monoclinic Pb3Ge5 in No. 8 was studied in DFT-PBEsol, where its volume equals 27.3 Å³ per atom.

NaBiF2Br2 in P4mm (+1% biaxial strain in the (001) plane) was studied in DFT-PBE (remark: without LO-TO splitting), where its highest Γ-point phonon frequency equals 275 cm^-1.